{"compound": "wurtzite AlN", "space_group": "P63mc", "system": "interstitial Ni, charge +1, 1 unpaired electron, no free-carrier scattering, 1e20 defects/cm³, averaged over directions", "method": "r2SCAN + T-matrix and Boltzmann transport", "remark": "this method missed its lab check on dopants that give free carriers; the defect's scattering is probably a little low; leaves out scattering by the defect's spin or reorientation", "κL at 200 K [W/(m·K)]": 153, "κL at 400 K [W/(m·K)]": 93.6, "κL at 600 K [W/(m·K)]": 69.5}
{"compound": "GaAs", "system": "Zn at an interstitial site (Zn_i), q = +1, 1 unpaired spin, defect density 1e20 cm⁻³, without phonon-carrier scattering", "method": "r2SCAN + T-matrix and Boltzmann transport", "remark": "this method missed its lab check on dopants that give free carriers; the defect's scattering is probably a little low; leaves out scattering by the defect's spin or reorientation", "κL at 200 K [W/(m·K)]": 34.8, "κL at 400 K [W/(m·K)]": 19.8, "κL at 600 K [W/(m·K)]": 13.8}
{"compound": "ZnO", "system": "Pb substituting for Zn (Pb_Zn), direction-averaged, at a neutral defect density of 1e20 cm^-3", "method": "PBEsol (partly with r2SCAN force constants) + T-matrix and Boltzmann transport", "remark": "the same calculation in r2SCAN missed its lab check", "κL at 200 K [W/(m·K)]": 33.4, "κL at 400 K [W/(m·K)]": 19.1, "κL at 600 K [W/(m·K)]": 13.0}
{"compound": "ZnTe", "system": "Ga substituting for Zn (Ga_Zn), 1E20 defects/cc, defect charge +1, free-carrier scattering off", "method": "PBEsol (partly with r2SCAN force constants) + T-matrix and Boltzmann transport", "remark": "the same calculation in r2SCAN missed its lab check on dopants that give free carriers; the defect's scattering is probably a little low", "κL at 200 K [W/(m·K)]": 33.3, "κL at 400 K [W/(m·K)]": 14.2, "κL at 600 K [W/(m·K)]": 8.26}
{"compound": "c-In2O3", "system": "P at an interstitial site (P_i), 1E20 defects/cc, defect charge +5, free-carrier scattering off", "method": "r2SCAN + T-matrix and Boltzmann transport", "remark": "this method missed its lab check on dopants that give free carriers; the defect's scattering is probably a little low; rough, as an atom is too loosely held to be harmonic", "κL at 200 K [W/(m·K)]": 6.73, "κL at 400 K [W/(m·K)]": 4.61, "κL at 600 K [W/(m·K)]": 3.71}